{"compound": "amorphous In-Zn oxide (In:Zn = 1:2)", "system": "Zn atom (neighbours O at 1.97, 1.97 and 1.97 Å; H at 1.73 Å; nearest metal In at 3.00 Å; 1.73 Å from the defect) at an O vacancy with two H 4.3 Å away (charge 0; as two H on metals; the missing O was bonded to 4 In; the metals nearest to the vacant site are In at 2.2 Å, In at 2.7 Å, In at 2.7 Å, In at 2.9 Å and Zn at 3.0 Å)", "method": "HSE06 ΔSCF on r2SCAN geometries", "remark": "not checked against measurements; a learned potential made the glass; includes a lasting rearrangement of the glass", "core-level Zn 2p binding-energy shift (relative to its element's mean in the defect-free film) [eV]": 0.16}
{"compound": "the reaction Ir(CH2CHCH2)(CO)3* → Ir(CO)3* + CH2CHCH2* on Ir(111) precovered with 5.6 CO per nm²", "system": "1.61 nm² cell", "method": "optB88-vdW//rev-vdW-DF2", "remark": "the same calculation in rev-vdW-DF2 missed its lab check on clean surfaces' barriers; the barrier may be far too high, as the path may not begin at the reactant's lowest pose", "energy of the transition state relative to the gas-phase reactant [eV]": -2.03, "energy of the transition state less that on the clean surface, both relative to the gas [eV]": 1.12}
{"compound": "amorphous gallium-zinc oxide (1:2 Ga:Zn)", "system": "Zn atom (bonded to 4 O; 2.09 Å from the defect) at an O vacancy (charge +2; the missing O was bonded to 2 Ga and 2 Zn; nearest metals Zn at 2.1 Å, Ga at 2.2 Å, Ga at 2.5 Å, Zn at 2.6 Å and Zn at 3.1 Å)", "method": "DFT-r2SCAN", "remark": "not checked against measurements; a learned potential made the glass; includes a lasting rearrangement of the glass; without the cell's charged background, about 0.2 eV higher per unit of positive charge; with the core hole its sign may differ", "initial-state Zn 1s binding-energy shift (relative to its element's mean in the defect-free film) [eV]": 0.00, "initial-state Zn 1s binding-energy shift (relative to the same atom without the defect) [eV]": -0.17}
{"compound": "gaseous Cr(C14H17)2 (C14H17 has SMILES Cc1cc2c(C)c(C)c(C)c(C)c2[cH-]1)", "system": "from the crystal with space group C2/c, 2 formula units per primitive cell", "method": "rev-vdW-DF2", "dipole moment [D]": 0.91, "mean Cr-C bond length [Å]": 2.156}
{"compound": "amorphous In-Ga-Zn oxide (In:Ga:Zn = 5:1:3)", "system": "In atom (bonded to 6 O; 3.61 Å from the defect) at interstitial H (charge +1; as a hydroxyl; nearest metals Zn at 2.6 Å, In at 2.6 Å, In at 2.7 Å, In at 2.7 Å and In at 2.8 Å)", "method": "DFT-r2SCAN", "remark": "such values missed their lab check, which had only other elements; a learned potential made the glass", "quadrupole coupling C_Q of ¹¹⁵In [MHz]": 251, "field-gradient asymmetry η": 0.51}
{"compound": "elementary step H₂* → 2H* on Rh(211) with a Cl precoverage of 5.6 × 10¹⁴ atoms/cm²", "system": "slab cell with a surface area of 1.07 nm²", "method": "rev-vdW-DF2", "remark": "this method missed its lab check on clean surfaces' barriers; the top lies below the separated reactants or products", "activation barrier from the adsorbed reactant [eV]": -0.01, "reverse activation barrier from the separately adsorbed products [eV]": 0.48, "energy of the transition state relative to the gas-phase reactant [eV]": -0.28, "energy of the transition state less that on the clean surface, both relative to the gas [eV]": 0.29}
{"compound": "monoclinic hafnium oxide", "space_group": "P2₁/c", "system": "W_Hf-C_O complex, charge -2, spin 1, on the O site with 4 Hf at a mean 2.20 Å, about C1 symmetry, nucleus: Hf with 7 O at 2.03 to 2.27 Å, 3.92 Å from the atom with the most spin", "method": "DFT-HSE06", "remark": "hardly checked against measurements for such a metal; the isotropic part lacks core polarization", "isotropic ¹⁷⁷Hf hyperfine coupling a [MHz]": 6.59, "axial ¹⁷⁷Hf hyperfine coupling b (A∥ = a + 2b) [MHz]": -0.19}
{"compound": "Mn solute at the Σ13 (510)/[001] symmetrical tilt grain boundary of bcc Mo", "system": "1 solute atom per 0.76 nm²", "method": "RPBE", "remark": "the same calculation in r2SCAN missed its lab check", "segregation energy from a substitutional site in bulk Mo (negative if bound) (most stable site) [eV]": -0.53}
{"compound": "CH3OH adsorbed on Al-terminated NiAl(100)", "method": "optB88-vdW//rev-vdW-DF2", "remark": "the same calculation in rev-vdW-DF2 missed its lab check", "adsorption energy (negative if bound) [eV]": -1.06, "formation energy (against CH4(g), H2O(g) and H2(g)) [eV]": 0.09}
{"compound": "bixbyite In2O3", "space_group": "Ia-3", "system": "N on O's site next to a vacancy of In, charge 0, C1 symmetry, local vibrational mode: the 2nd highest of 2, in a phonon gap", "method": "HSE06 at r2SCAN's lattice", "remark": "its lab check passed, but had no case like this; may lie within the host's longitudinal optical band", "harmonic wavenumber [cm-1]": 263}
{"compound": "amorphous Ga-Zn oxide (Ga:Zn = 5:1)", "system": "H atom (neighbours Ga at 1.66 Å (which has 3 O), Ga at 1.77 Å (3 O); nearest O at 2.55 and 2.65 Å) at an O vacancy holding one H (charge +1; as H on metal; the missing O was bonded to 3 Ga and 1 Zn; nearest metals Ga at 1.7 Å, Ga at 2.1 Å, Ga at 2.3 Å, Zn at 2.8 Å and Ga at 3.5 Å)", "method": "DFT-r2SCAN", "remark": "such values missed their lab check, which had only other elements; a learned potential made the glass", "quadrupole coupling C_Q of ²H [MHz]": 0.070, "field-gradient asymmetry η": 0.32}
{"compound": "NbAl3", "space_group": "I4/mmm", "system": "S trapped at a vacancy of Al, the lowest of the inequivalent Al sites", "method": "DFT-r2SCAN", "remark": "not checked against measurements", "log10 of the vacancies per host atom needed to trap half of the S (100 °C)": -61.5, "log10 of the vacancies per host atom needed to trap half of the S (400 °C)": -34.6, "log10 of the vacancies per host atom needed to trap half of the S (800 °C)": -22.1}
{"compound": "rutile TiO2", "space_group": "P42/mnm", "system": "Al on Ti's site, net spin 2 μB at charge +1 and 1 μB at charge 0", "method": "HISS", "remark": "depends on the cell's size; from an extrapolated curve; such values missed their lab check", "relaxation energy (charge +1, from the geometry of charge 0) [eV]": 1.53, "Huang Rhys factor (charge +1, from the geometry of charge 0)": 39}
{"compound": "Si₃N₄/GaN structure with polar interfaces", "system": "N dangling bond (backed by three Ga) (charge -1; 0.9 Å into the GaN from the interface at the N face (000-1) of GaN; nearest its centre are N at 0.0 Å, Ga at 1.8 Å and Ga at 1.8 Å) in a stack", "method": "PBEsol on HSE06 geometries", "remark": "atoms' shifts narrowly missed their lab check; one small model of the interface", "initial-state N 1s binding-energy shift caused by the defect (one atom 0.0 Å from the defect's centre) [eV]": -1.82, "initial-state Ga 2p binding-energy shift caused by the defect (mean over 2 atoms 1.8 Å from the defect's centre) [eV]": -0.85, "initial-state Ga 2p binding-energy shift caused by the defect (one atom 1.9 Å from the defect's centre) [eV]": -0.82, "initial-state Ga 2p binding-energy shift caused by the defect (one atom 3.0 Å from the defect's centre) [eV]": -0.47, "initial-state N 1s binding-energy shift caused by the defect (one atom 3.0 Å from the defect's centre) [eV]": -0.55, "initial-state N 1s binding-energy shift caused by the defect (mean over 2 atoms 3.1 Å from the defect's centre, the lower in value of 2 sorts there) [eV]": -0.54}
{"compound": "Ta", "space_group": "Im-3m", "system": "P trapped at a vacancy, P next to 14 Ta, including the vacancy's formation, P taken from P2 gas", "method": "RPBE on rescaled r2SCAN geometries", "remark": "not checked against measurements", "solution energy (without zero-point energy) [eV]": -1.00, "solution energy (with zero-point energy from r2SCAN) [eV]": -1.00}
{"compound": "aqueous hydrolysis of the Si–O bond in the Al silicate model cluster Si(OH)₃-OAl(OH)₂(H₂O) with the assistance of H₃PO₄", "system": "explicit solvation by 3 further H2O, 1 mol dm⁻³ etchant, by an associative mechanism", "method": "ωB97M-V/SMD//B3LYP-D4", "remark": "this method missed its lab check; includes the metal's uptake of water; the metal may hold too few waters; forms with a further bridge, which can be much lower, were left out", "electronic energy of the reactant complex relative to the separated reactants [kJ/mol]": -117.9, "electronic energy of the first transition state relative to the separated reactants (Si-O forms and H transfer) [kJ/mol]": -52.1, "electronic energy of the first intermediate relative to the separated reactants (adduct) [kJ/mol]": -59.6, "electronic energy of the second transition state relative to the separated reactants (H transfer) [kJ/mol]": -23.8, "electronic energy of the second intermediate relative to the separated reactants (adduct) [kJ/mol]": -85.1, "electronic energy of the third transition state relative to the separated reactants (Si-O breaks) [kJ/mol]": -63.5}
{"compound": "N/F-substituted SrHfO₃ in the perovskite structure (1 O-site N and 1 O-site F per 8 f.u.)", "system": "lowest-energy config. found, stress = 0, SG P1, pseudocubic a ≤ b ≤ c", "method": "r2SCAN+rVV10", "remark": "this method missed its lab check", "soft-mode share of the ionic permittivity along a": 0.22, "soft-mode share of the ionic permittivity along b": 0.14, "soft-mode share of the ionic permittivity along c": 0.10}
{"compound": "monolayer CuGaP₂Se₆ in the CuInP₂S₆ structure", "system": "search in a 2×1 supercell, lowest structure kept, polar-phase lattice, SG P21", "method": "r2SCAN+rVV10", "remark": "not checked against measurements; only roughly relaxed, and may have returned to the polar or another known form", "energy relative to the polar form [meV per 10-atom cell]": -44, "magnitude of the electrostatic potential step across it [V]": 0.00, "thickness between its outer atomic planes [Å]": 3.72}
{"compound": "Ni2Si", "space_group": "Pnma", "system": "Sn migration by the interstitial mechanism, axes b < a < c", "method": "RPBE on r2SCAN geometries", "remark": "not checked against measurements; the whole cell distorts, so it may depend on the cell's size", "migration barrier (along [010]) [eV]": 1.78, "migration barrier (within the (001) plane) [eV]": 1.90, "migration barrier (in all three dimensions) [eV]": 2.01, "solution energy at the highest saddle (against bulk Sn) [eV]": 6.50}
{"compound": "adsorbate-free Ge(100) with buckled Ge-Ge dimers in a p(2×2) arrangement", "system": "Ta atom (in C8H24N4Ta; bonded to 4 N, and to Ge of the surface) of the adsorbed product of the step Ta(NMe2)5 → Ta(NMe2)4* + NMe2*, surface coverage 0.78 nm⁻²", "method": "r2SCAN ΔSCF on r2SCAN+rVV10 geometries", "remark": "not checked against measurements; the product may have lower forms; less sure, as electrons probably drifted into a level that the hole pulls down; less sure for a transition metal in a compound", "core-level Ta 4f7/2 binding-energy shift (relative to Ta bonded to 5 N in gaseous Ta(NMe2)5) [eV]": 0.27, "final-state (screening) part of the Ta 4f7/2 shift (relative to Ta bonded to 5 N in gaseous Ta(NMe2)5) [eV]": -1.96}
{"compound": "six-coordinate site of α-AlF₃(011̄2)", "system": "top Al atom (originally bonded to 6 F) carrying 2 CH3COO (the surface has 2 F fewer), 1.92 nm² slab cell", "method": "r2SCAN+rVV10", "remark": "a state may be metastable", "Bader charge of the Al atom [e]": 2.65, "total Bader charge of the ligands [e]": -1.66, "outward displacement of the Al atom [Å]": -0.07, "length of the Al atom's shortest bond to the surface [Å]": 1.79, "number of the Al atom's remaining bonds to the surface": 4}
{"compound": "unfunctionalized (0001) face of hexagonal La₂O₃", "system": "C atom (bonded to O and 2 C) of intact adsorbed acetylacetone (enol), surface coverage 0.83 nm⁻²", "method": "HSE06 ΔSCF on r2SCAN+rVV10 geometries", "remark": "not checked against measurements; at best metastable, as a reacted form is lower; a little less sure, as it converged slowly", "core-level C 1s binding-energy shift (relative to C bonded to O and 2 C in gaseous Hacac, 1.25, 1.43 and 1.50 Å from its heavy neighbours) [eV]": -2.02}
{"compound": "amorphous In-Ga-Zn oxide (In:Ga:Zn = 1:1:2)", "system": "O atom (bonded to 2 In and 1 Ga; 2.92 Å from the defect) at interstitial H (charge +1; as a hydroxyl; nearest metals Ga at 2.4 Å, Zn at 2.5 Å, Ga at 2.7 Å, Zn at 2.8 Å and In at 2.9 Å)", "method": "LAK on r2SCAN geometries", "remark": "such values missed their lab check; a learned potential made the glass", "quadrupole coupling C_Q of ¹⁷O [MHz]": 4.44}
{"compound": "the reaction Si2Cl6* → SiCl2SiCl3* + Cl* on Si-terminated IrSi(011) (axes b < a < c) precovered with 7.6 Si per nm²", "system": "1.57 nm² cell", "method": "harmonic transition-state theory on r2SCAN+rVV10//rev-vdW-DF2", "remark": "the same calculation in rev-vdW-DF2 missed its lab check on clean surfaces' barriers; may be too fast, as any rise to the separated fragments isn't counted", "log10 of the forward rate constant in s⁻¹ (200 °C)": 9.8, "log10 of the forward rate constant in s⁻¹ (300 °C)": 10.2, "log10 of the forward rate constant in s⁻¹ (400 °C)": 10.5, "log10 of the reaction probability per collision from the gas (300 °C)": -1.9}
{"compound": "amorphous indium-gallium oxide (1:2 In:Ga)", "system": "O atom (neighbours Ga at 1.84 Å (which has 4 O), Ga at 1.84 Å (4 O), In at 2.14 Å (7 O)), defect-free quenched configuration #3, spectral broadening 1 eV, measured ZnO peak used as the energy calibration standard", "method": "r2SCAN with half a core hole", "remark": "not checked against measurements; a learned potential made the glass", "peak cross-section of the O K-edge absorption (1st of 2 peaks) [Mb]": 0.89, "peak cross-section of the O K-edge absorption (2nd of 2 peaks) [Mb]": 1.27}
{"compound": "Ru", "space_group": "P63/mmc", "system": "Al-P pair (Al on Ru's site and P on Ru's site), 96-site supercell, 4.25 Å apart, on lattice sites 4.27 Å apart, sharing 3 host neighbours", "method": "RPBE on rescaled r2SCAN geometries", "remark": "the same calculation in r2SCAN missed its lab check on indium's pairs in Cu and Ag; the interaction reaches far, so further shells and periodic images may matter", "binding energy (positive if they attract) [eV]": -0.273}
{"compound": "otherwise H-covered AlN(0001)-2×2 with N adatoms", "system": "reaction OH* + H* → H2O(g) (recombinative desorption) at an adatom and the nearest rest atom (N-H and Al-OH), 1.00 nm² cell", "method": "RPBE//r2SCAN+rVV10", "remark": "not checked against measurements; other bonds change too", "reaction energy (to the separated products) [eV]": 3.64, "reaction energy (to the adsorbed products, before desorption) [eV]": 1.65, "desorption energy of the gaseous product [eV]": 1.99}
{"compound": "zirconium (Zr)", "space_group": "P6₃/mmc", "system": "Sb_Zr defect", "method": "DFT-r2SCAN", "magnetic moment of Sb [μB]": 0, "relaxation volume [Å³]": -5.3, "shortest Sb-Zr distance [Å]": 3.16}
{"compound": "pyridine adsorbed on bare amorphous Al2O3", "system": "associative (non-dissociative) adsorption at 0.90 nm⁻²", "method": "rev-vdW-DF2//r2SCAN+rVV10", "remark": "not checked against measurements; one small patch, and a learned potential made the glass; a bond of the surface opens", "adsorption energy (negative if bound) [eV]": -1.64}
{"compound": "TaBr₅/Si-terminated TaSi₂(101̄2) with an Cl precoverage of 7.9 nm⁻²", "system": "slab cell with a surface area of 1.53 nm²", "method": "rev-vdW-DF2", "remark": "the surface itself rearranges; the layer rearranges into a lower form than its reference; may include a further rebuilding of the surface", "longest Ta-Br bond length within the adsorbate [Å]": 2.49}
{"compound": "cobalt disilicide (CoSi₂)", "space_group": "Fm3̄m", "system": "(111) cleavage through a layer of substitutional Ta on Co sites, fluorite-type structure, 2.05 Ta per nm² (1 per 4 primitive surface cells), charge-neutral cell, cleaved between atomic planes 1.53 Å apart, Si-terminated on both sides, Ta on the relaxed surface after cleavage", "method": "DFT-r2SCAN", "work function (of the face with Ta) [eV]": 4.8}
{"compound": "hafnium (Hf)", "space_group": "P6₃/mmc", "system": "sheared along [21̄1̄0] on (0001), cell otherwise free to relax", "method": "RPBE", "true shear stress (at 1.4% shear strain) [GPa]": 0.78, "true shear stress (at 3.5% shear strain) [GPa]": 1.92, "true shear stress (at 7% shear strain) [GPa]": 3.63, "true shear stress (at 10.5% shear strain) [GPa]": 4.91, "true shear stress (at 14% shear strain) [GPa]": 5.68, "true shear stress (at 17.5% shear strain) [GPa]": 5.92}